1. orthorhombic Pb2SSe (space group Fmmm, no. 69): hybrid DFT (HSE06) (remark: doubtful) conduction-band effective mass 0.16 m_e
2. CdZn4S3Se2 (space group I-4m2): DFT (r2SCAN) conduction-band effective mass 0.16 m_e
3. WTe2 (space group P-6m2), sheet, 2 layers: hybrid DFT (HSE06) conduction-band effective mass 0.27 m_e
4. orthorhombic Sn3Ge3N8 (space group Imm2, no. 44): rev-vdW-DF2 conduction-band effective mass 0.14 m_e
5. monoclinic Ag4SiGeS6 (space group Cm, no. 8): LMBJ conduction-band effective mass 0.37 m_e
6. monoclinic Mo2WS4Te2 (space group Cm, no. 8): r²SCAN+D3(BJ) conduction-band effective mass 0.63 m_e
7. tetragonal Al4PbBaS8 (space group P422, no. 89): mBEEF conduction-band effective mass 1.72 m_e
8. tetragonal AlInAu2Te4 (space group I-42m, no. 121): hybrid DFT (HSE06) conduction-band effective mass 0.04 m_e
9. monoclinic ZnCdGe2O6 (space group C2/c, no. 15): BEEF-vdW conduction-band effective mass 0.30 m_e
10. tetragonal ZrGe2N4 (space group I-42d, no. 122): DFT (r2SCAN) conduction-band effective mass 0.72 m_e
11. rhombohedral Na2RbAsCl6 (space group R-3, no. 148): MS-B86bl (remark: doubtful) conduction-band effective mass 1.75 m_e
12. trigonal RbGeVCl6 (space group P312, no. 149): DFT (r2SCAN) (remark: doubtful) conduction-band effective mass 5.54 m_e
13. cubic GaPtZrLi (space group F-43m, no. 216): WC conduction-band effective mass 1.80 m_e
14. trigonal PtRbCsC2 (space group P3m1, no. 156): rev-vdW-DF2 conduction-band effective mass 0.35 m_e
15. monoclinic GaAl2In3P6 (space group Cm, no. 8): vdW-DF-C09 (remark: doubtful) conduction-band effective mass 0.12 m_e
16. monoclinic Mo2WS3Te3 (space group Cm, no. 8), isolated sheet, 1 layer: HSE06+D3(BJ) conduction-band effective mass 0.53 m_e
17. monoclinic Bi2NiF8 (space group C2/m, no. 12): hybrid DFT (HSE06) (remark: not the ground state; doubtful) conduction-band effective mass 8.67 m_e
18. Zr2Ni2InSb (space group I-42d): HSEsol (remark: doubtful) conduction-band effective mass 0.37 m_e
19. tetragonal ZrGeO4 (zirconium orthogermanate) (space group I41/amd, no. 141): MS0 conduction-band effective mass 0.60 m_e
20. gamma-H4NBr (space group P4/nmm), sheet, 1 layer: DFT-LDA conduction-band effective mass 0.63 m_e
21. GaSe2 (space group P-1), sheet, 4 layers: rVV10 conduction-band effective mass 0.26 m_e
22. rhombohedral SrGeF6 (strontium hexafluorogermanate) (space group R-3m, no. 166): BEEF-vdW conduction-band effective mass 0.62 m_e
23. triclinic Ga2MgS2Te2 (space group P1, no. 1): DFT (r2SCAN) conduction-band effective mass 0.24 m_e
24. cubic B4AsP3 (space group P-43m, no. 215): MGGAC conduction-band effective mass 0.31 m_e
25. tetragonal SrHN (space group I4mm, no. 107): hybrid DFT (HSE06) conduction-band effective mass 0.32 m_e
26. monoclinic RhTeBr (space group C2/m, no. 12), isolated sheet, 2 layers: TASK conduction-band effective mass 0.38 m_e
27. MgHgI2 (space group R-3m): optPBE-vdW conduction-band effective mass 0.45 m_e
28. monoclinic GaInSSe (space group Cm, no. 8), isolated sheet, 2 layers: r²SCAN+D3(BJ) conduction-band effective mass 0.35 m_e
29. tetragonal Cs2IBr3F2 (space group I4mm, no. 107): DFT (PBEsol) conduction-band effective mass 0.40 m_e
30. orthorhombic PtK2IBr3 (space group Amm2, no. 38): DFT (PBEsol) conduction-band effective mass 0.61 m_e
31. orthorhombic Cu2SiS2Se (space group Imm2, no. 44): PBEsol+D3(BJ) (remark: doubtful) conduction-band effective mass 0.32 m_e
32. triclinic PtTeCl2 (space group P-1, no. 2), isolated sheet, 1 layer: r²SCAN+rVV10 conduction-band effective mass 0.86 m_e